We ran r2SCAN meta-GGA on a Pb substitutional on Hf (PbHf) in m-hafnium dioxide (charge 0, atom: O with 3 Hf at 2.17 to 2.23 Å and 1 Pb at 2.18 Å, 2.2 Å from the defect) and found that its ground-state Bader charge of O is -1.27 e and its O Bader charge variation ΔQ with respect to the perfect lattice is 0.08 e.